First-principles data

compound, space group, case, method, remark, result
gas-phase dissociation SiHMeCl → SiHCl + CH3, -, -, ωB97M-V//ωB97X-D3(BJ), not checked against measurements, dissociation energy at 0 K 2.35 eV
fluorinated wurtzite ZnO(10-10) with 11.9 F/nm², -, "ligand transfer F* + SiCl3(CH3) → Cl* + SiFCl2(CH3), which hands Cl to a top Zn atom (originally bonded to 4 F and 1 O), 1.34 nm² supercell", ωB97M-V//r²SCAN+rVV10, "not checked against measurements; the surface is metastable, as it has a lower form", "energy of adsorption before the reaction step (negative if bound) -0.60 eV; ΔE (separated reactants → separated products) -1.03 eV; energy change from the separated reactants to the products as adsorbed, desorption not included -1.03 eV; E_des of the gaseous product 0.00 eV"
amorphous In-Ga-Zn-O (In:Ga:Zn = 2:1:1), -, "Ga atom (bonded to 4 O at 1.81 to 1.87 Å), defect-free quenched configuration #6", r²SCAN with semicore states, "such values missed their lab check; a learned potential made the glass; the sign means little, as η is near 1", nuclear quadrupole coupling constant C_Q of ⁷¹Ga -13.4 MHz
the reaction CH2OH* → HCHO* + H* on Si-terminated hexagonal MoSi2(10-11), -, -, r²SCAN+rVV10//rev-vdW-DF2, not checked against measurements; the surface itself rearranges, reaction energy with each species adsorbed separately -0.88 eV
Mo(cyclo[CCHCHCHCH]) adsorbed on Mo(321), -, -, r²SCAN+rVV10//rev-vdW-DF2, the same calculation in rev-vdW-DF2 missed its lab check, formation energy w.r.t. Mo(s) + CH4(g) + H2(g) 4.59 eV
the gas-phase dissociative electron attachment e⁻ + CuFCl → CuF + Cl⁻, -, -, CCSD(T)//ωB97X-D3(BJ), not checked against measurements, 0 K thermochemical limit for the reaction -0.69 eV
adsorbate-free anatase TiO2(101), -, "ordered monolayer of the thiol C12H26S (R-SH → RS* + H*, R = dodecyl, H* on a surface anion), surface density 5.17 molecules per nm², 2 in each cell", r²SCAN+rVV10 on rev-vdW-DF2 geometries, "this kind of calculation missed its lab check; such changes were mostly too negative; protons moved, so the layer isn't quite the equation's product", "surface-dipole contribution to the work function change on coating (vacuum-level step, no band bending) -1.26 eV"
hydroxylated α-Al2O3(0001) surface with 15.3 bridging OH groups per nm², -, "surface O atom (bonded to H and 2 Al, and to Al of the adsorbate; donating 2 H bonds to O; 0.2 Å above the adsorbate-free surface's top heavy atom) beside the adsorbed product of the step O-H* + AlMe3 → O-AlMe2* + CH4, areal coverage of 0.73 per square nanometer", PBEsol ΔSCF on r²SCAN+rVV10 geometries, "its lab check passed, but had no case like this; the product may have lower forms", "O 1s binding energy (referenced to the vacuum level of the adsorbate-free surface, calibrated to one measured line) 536.06 eV; O 1s core-level shift with respect to the substrate line 1.72 eV"
low-density a-InGaZnO4 (ρ = 5.53 g/cm³), -, "O atom (bonded to 1 In and 2 Ga; 3.62 Å from the defect) at an O vacancy holding one H (charge -1; as H on metal; the missing O was bonded to 2 In and 1 Zn; nearest metals In at 2.0 Å, In at 2.1 Å, Zn at 2.7 Å, Zn at 3.5 Å and In at 3.6 Å)", HSE06 on r²SCAN geometries, "such values missed their lab check; a learned potential made the glass; it may ionize in a larger cell; metals trap two of the electrons, and in HSE06 such forms are almost never as stable as charge +1", electric quadrupole coupling constant C_Q of the O-17 nucleus 5.83 MHz
the reaction C2H5* → CH3CH* + H* on Al/Sc-terminated Al3Sc(111), -, -, RPBE//rev-vdW-DF2, not checked against measurements, reaction energy with each species adsorbed separately -0.22 eV
alpha-quartz SiO2, #154, "C–Li defect pair (C(Si)–Li(i)), charge -1, C1 symmetry, local vibrational mode: the highest of 3, mainly a stretch of O-C", r²SCAN, -, fraction of the mode's kinetic energy on one O atom 1.33 Å from the defect C atom 0.45; fraction of the mode's kinetic energy localized on the defect's C atom 0.33; fraction of the mode's kinetic energy on one O atom 1.35 Å from the defect C atom 0.06; angle between the c axis and the displacement of the defect C atom 81 degrees
RuAl, #221, "free-standing 0.75 nm thick (100) film, 5 atomic layers, Al-terminated on both sides, T = 300 K, transport along [010]", PBEsol on rescaled r²SCAN geometries, not checked against measurements, "ballistic Landauer conductance per width 4.91 G₀/nm; ballistic conductance per unit cross-sectional area 0.511 ×10¹⁵ S/m²; area-normalized ballistic conductance relative to bulk 0.399; relative conductivity σ/σ_bulk (constant-τ approximation, same τ for both) 0.452"
diamond cubic Si, -, "Pt–Na defect pair (Pt(Si)–Na(i)), spin state with total moment 1 μB for defect charge 0 and 0 μB for defect charge -1", HISS, "the spin is unsure; such barriers missed their lab check, and real ones can be far lower", "classical electron-capture energy barrier from the crossing of the configuration-coordinate curves, initial charge 0 0.09 eV; Marcus barrier for electron capture in charge state 0 0.06 eV; Marcus activation energy for hole capture by the defect in charge state -1 1.39 eV"
isolated Rb⁰–Xe⁰ atom pair, -, "zero of energy at infinitely separated atoms, lowest electronic state obtained", scalar-relativistic CCSD(T), not checked against measurements, interaction potential at an internuclear distance of 0.9 Å 399.8 eV; interaction potential at an internuclear distance of 1 Å 270.5 eV; interaction potential at an internuclear distance of 1.1 Å 189.3 eV; interaction potential at an internuclear distance of 1.2 Å 134.9 eV; interaction potential at an internuclear distance of 1.3 Å 97.49 eV; interaction potential at an internuclear distance of 1.4 Å 71.33 eV
beta-Si3N4, P63/m, "Nb on Si's site, charge +1, atom: N with 2 Si at 1.75 Å and 1 Nb at 1.92 Å, 1.9 Å from the defect", HSE06 ΔSCF on r²SCAN geometries, such values missed their lab check, N 1s core-level shift relative to the same site in the perfect crystal 0.64 eV; N 1s core-level shift with respect to the site-averaged pristine bulk value 0.74 eV
Ru, P63/mmc, "F trapped at a vacancy, vacancies in equilibrium, under 1 bar each of HF and H2, if no compound forms", PBEsol on rescaled r²SCAN geometries, not checked against measurements, common logarithm of the equilibrium F-to-host atom ratio in solid solution at 100 °C -69.5; common logarithm of the equilibrium F-to-host atom ratio in solid solution at 400 °C -40.3; common logarithm of the equilibrium F-to-host atom ratio in solid solution at 800 °C -26.7